First-principles data

[r2SCAN meta-GGA] Nb₂CaO₄ (space group Pnma, #62): crystallographic density Dx = 6.02 g/cc, ΔE vs. competing phases = 217 meV per atom, cohesive energy per atom = 6.47 eV/atom
[r2SCAN meta-GGA] ThGeO₄ (space group I4₁/a, #88): crystallographic density Dx = 7.99 g/cc, ΔE vs. competing phases = -8 meV per atom, cohesive energy per atom = 6.54 eV/atom [observed: density = 8.05 g/cm³ (scheelite (α), X-ray density)]
[r2SCAN+rVV10] Os₂ThSi (space group Cmcm, #63): crystallographic density Dx = 14.05 g/cc, ΔE vs. competing phases = 17 meV per atom, cohesive energy per atom = 7.59 eV/atom, density of states at the Fermi level = 0.39 per eV per atom
[r2SCAN meta-GGA] IrNiGe₂ (space group Pmc2₁, #26): crystallographic density Dx = 11.36 g/cc, ΔE vs. competing phases = 27 meV per atom, cohesive energy per atom = 5.19 eV/atom, density of states at the Fermi level = 0.29 per eV per atom
[r2SCAN+rVV10] InMg₃K₂₄I₃₂ (space group Fm3̄m, #225): crystallographic density Dx = 3.23 g/cc, ΔE vs. competing phases = 28 meV per atom, cohesive energy per atom = 2.82 eV/atom
[r2SCAN+U+rVV10] MnAgAsO₄ (space group Pnma, #62): crystallographic density Dx = 5.76 g/cc, ΔE vs. competing phases = 24 meV per atom
[r2SCAN meta-GGA] Cr₂Ti₃Si₃ (space group Cmcm, #63): crystallographic density Dx = 4.65 g/cc, ΔE vs. competing phases = 125 meV per atom, cohesive energy per atom = 4.87 eV/atom, density of states at the Fermi level = 0.48 per eV per atom
[r2SCAN meta-GGA] AgCuNb (space group P4/nmm, #129): crystallographic density Dx = 9.32 g/cc, cohesive energy per atom = 4.32 eV/atom, density of states at the Fermi level = 0.39 per eV per atom
[r2SCAN+rVV10] ZnCs₆As₂Se (space group R3̄m, #166): crystallographic density Dx = 3.97 g/cc, ΔE vs. competing phases = 10 meV per atom, cohesive energy per atom = 2.32 eV/atom
[r2SCAN+rVV10] In₂CuPSe₂ (space group I4̄m2, #119): crystallographic density Dx = 5.41 g/cc, ΔE vs. competing phases = 12 meV per atom, cohesive energy per atom = 3.53 eV/atom
[r2SCAN meta-GGA] Pr2O3 (space group Ia-3): crystallographic density Dx = 6.13 g/cc, ΔE vs. competing phases = -440 meV per atom [observed: density = 6.34 g/cm³ (bixbyite)]
[r2SCAN meta-GGA] Nb5S4 (space group I4/m): crystallographic density Dx = 6.33 g/cc, ΔE vs. competing phases = 12 meV per atom, cohesive energy per atom = 5.91 eV/atom, density of states at the Fermi level = 0.53 per eV per atom